DFT results

A substitutional gold dopant complexed with the vanadium interstitial in diamond cubic Si [Fd-3m, No. 227] (charge -1, spin 3/2, about C3v symmetry, nucleus: Si with 4 Si at 2.32 to 2.43 Å and 1 V at 2.49 Å, 2.49 Å from the atom with the most spin, mean of 3 alike) was studied in HSE06 (remark: sensitive to the k-mesh; the isotropic part lacks core polarization), where its ²⁹Si HFC Axx (principal value of smallest magnitude) equals 16.4 MHz, its ²⁹Si A-tensor principal component of second-largest magnitude equals 17.8 MHz and its largest-magnitude principal value of the ²⁹Si hyperfine tensor equals 19.3 MHz.